DFT results

* Ba3Ru2O10 (space group P3), element: Ru: r2SCAN meta-GGA range of the isomer shifts of ⁹⁹Ru's sites 0.00 mm/s, quadrupole coupling of ⁹⁹Ru 2.14 mm/s